{"compound": "fcc Cu Σ5 (001) twist grain boundary containing S", "system": "area per solute atom of 0.64 nm²", "method": "RPBE", "remark": "the same calculation in r2SCAN missed its lab check", "E_seg at the most favorable segregation site, relative to a substitutional site in bulk Cu (negative if bound) [eV]": -0.58}